First-principles data

compound	system	functional	spin population at the W center
neutral complex [WOCl(OH)2(H2O)2] in water	distorted octahedral geometry, doublet spin state	ωB97M-V/SMD//B3LYP-D4 with no outer waters	0.96